Computed values

Formula & Space group & Case & Functional & Remark & Result \\
\hline
NaMoTl$_{2}$F$_{6}$ & Fm$\bar{3}$m, No. 225 & biaxially strained by +2% in the (111) plane, cell otherwise fixed & PBEsol+DMFT & - & highest long-lived on-site d-electron moment in the paramagnetic (PM) phase 2.864 μ_B; max. d-shell μ$_{inst}$ 2.959 μ_B \\
CrSn$_{4}$ & Im$\bar{3}$m, No. 229 & - & PBEsol+DMFT & - & highest long-lived on-site d-electron moment in the paramagnetic (PM) phase 3.052 μ_B; max. d-shell μ$_{inst}$ 3.385 μ_B \\
Ni$_{2}$PdO$_{4}$ & Cmmm, No. 65 & - & PBEsol+DMFT & not the ground state & highest long-lived on-site d-electron moment in the paramagnetic (PM) phase 1.892 μ_B; max. d-shell μ$_{inst}$ 1.921 μ_B \\
Co$_{2}$B (dicobalt boride) & I4/mcm, No. 140 & (001) plane strained biaxially by -0.8% & PBEsol+DMFT & - & highest long-lived on-site d-electron moment in the paramagnetic (PM) phase 0.445 μ_B; max. d-shell μ$_{inst}$ 1.489 μ_B; mass enhancement m*/m 1.753 \\